First-principles data

Ga4 Pd6 Ra1 (space group P-6m2), neutral missing gallium atom, gallium-rich environment
functional: r2SCAN
formation energy: 1.04 eV

La3AgSiSe7 (space group P63), neutral La vacancy, La-rich
functional: r2SCAN+rVV10
formation energy: 9.00 eV